Computed values

| Formula | Symmetry | System | Method | Remark | Electron affinity [eV] | expt. |
|---|---|---|---|---|---|---|
| ordered Mg0.5Zn0.5Se(010) slab | Pmc2_1 | d_slab = 7.1 Å | r²SCAN | - | 3.25 | - |
| MnSrCs2Br6(10-10) slab | P-3m1 | d_slab = 6.7 Å | r²SCAN | - | 2.17 | - |
| WNiO4(010) slab | P2/c | d_slab = 5.6 Å | r2SCAN+rVV10 | not the ground state | 5.89 | - |
| Ca2NH | R-3m | (11-20) surface, 10.6 Å film | BEEF-vdW | - | 2.18 | - |
| Mg2C3 | Pnnm | (001) surface, 9.3 Å film | LDA | - | 2.93 | - |
| ordered ZnS0.4Se0.2Te0.4(100) slab | I-4m2 | d_slab = 6.1 Å | r2SCAN+rVV10 | - | 3.59 | - |
| Sb2S2Te | R3m | two-dimensional structure, number of layers: 1 | r2SCAN+D3(BJ) | doubtful | 3.95 | - |
| Rh2O3(II)-type Ga2O3(010) slab | - | d_slab = 10.0 Å | r2SCAN+D3(BJ)-ATM | - | 5.32 | Ga2O3 (C2/m): electron affinity 4 eV |
| TiLaO3(001) slab | C2/m | d_slab = 11.7 Å | HSE06 | - | 2.50 | - |
| In2B2PAs3 | Cm | (010) surface, 7.5 Å film | PBEsol | - | 4.15 | - |
| NaNiO2 | P21/c | (010) surface, 9.0 Å film | r2SCAN+rVV10 | - | 3.90 | - |
| SnPtO4 | - | neutral Sn vacancy in a sheet, 36-atom cell | PBEsol | doubtful | 7.28 | - |
| InGeI3(110) slab | Cmcm | d_slab = 4.1 Å | LDA | doubtful: the cell's symmetry or starting geometry may have kept it from a lower structure | 4.95 | - |
| Mg2BN2Br | C2/c | (010) surface, 9.9 Å film | PBEsol | - | 2.95 | - |
| ordered Hf0.5Zr0.5SSe | C2/m | two-dimensional structure, 2 layers thick | optB88-vdW | - | 5.39 | - |
| PtSrPoO6(11-20) slab | P312 | d_slab = 10.8 Å | PBEsol | doubtful: the cell isn't fully relaxed | 5.67 | - |